Simulation summary

FeCo2NiB4 (Pm), Ga-for-B substitution (site 3 of 4), 1 of 16 replaced / r²SCAN / density of states within about 0.4 eV of the Fermi level: 0.385 states/eV per atom